In4N3P (P3m1) | BEEF-vdW | computed band gap 0.0 eV
MgIrZn2 (P4/mmm) | hybrid DFT (HSE06) | computed band gap 0.0 eV